Simulation summary

| compound | symmetry | theory | γ [mJ/(mol K²)] |
|---|---|---|---|
| SrBeSi | P-6m2 | PBEsol with the coupling to phonons | 3.94 |
| ScBeB | P-6m2 | PBEsol with the coupling to phonons | 6.26 |
| La2CuSb2 | P-4m2 | PBEsol with the coupling to phonons | 5.49 |
| L12 ZrIr3 | Pm-3m | PBEsol with the coupling to phonons | 10.41 |
| Re2Al3Ge | P4mm | PBEsol with the coupling to phonons | 33.20 |
| La2Cu | Pnma | PBEsol with the coupling to phonons | 13.11 |
| Ti4RhC3 | R-3m | PBEsol with the coupling to phonons | 5.16 |
| ReTc | Pmma | PBEsol with the coupling to phonons | 7.22 |
| yttrium tritelluride | Cmcm | PBEsol with the coupling to phonons | 2.69 |
| ScAlC | Cmcm | PBEsol with the coupling to phonons | 1.04 |
| YIrBi | F-43m | PBEsol with the coupling to phonons | 9.59 |
| Mg2RhH6 | Fm-3m | PBEsol with the coupling to phonons | 10.47 |
| ScMo2GaB4 | P-6m2 | PBEsol with the coupling to phonons | 6.67 |
| AcTc4Si2 | Cmmm | PBEsol with the coupling to phonons | 21.94 |
| cubic Laves phase HfMo2 | - | PBEsol with the coupling to phonons | 4.54 |
| PdPtPo2 | P-3m1 | PBEsol with the coupling to phonons | 8.21 |
| SrPt3As | P4mm | PBEsol with the coupling to phonons | 18.45 |
| padmaite (BiPdSe) | - | PBEsol with the coupling to phonons | 4.55 |
| ScNb3In2C2 | P3m1 | PBEsol with the coupling to phonons | 4.47 |
| TiReSi | P-62m | PBEsol with the coupling to phonons | 1.90 |
| KNa3Ra2 | P6_3/mmc | PBEsol with the coupling to phonons | 15.25 |
| Sc2PbC MAX phase | - | PBEsol with the coupling to phonons | 6.91 |
| yttrium palladium borocarbide | I4/mmm | PBEsol with the coupling to phonons | 17.06 |
| fluorite-type rhodium dihydride | - | PBEsol with the coupling to phonons | 2.42 |
| Ca3Ni4In4 | I-43m | PBEsol with the coupling to phonons | 14.49 |
| LiC | Cmcm | PBEsol with the coupling to phonons | 1.33 |
| Cu3ZrSe4 | P-43m | PBEsol with the coupling to phonons | 21.59 |
| LaLuCd2 | Fm-3m | PBEsol with the coupling to phonons | 24.45 |
| IrHg4 | Im-3m | PBEsol with the coupling to phonons | 7.90 |
| titanium(III) oxyfluoride | P4/mmm | PBEsol with the coupling to phonons | 4.27 |
| HfTiSi | I4/mmm | PBEsol with the coupling to phonons | 9.83 |
| ThReAl | Imma | PBEsol with the coupling to phonons | 10.18 |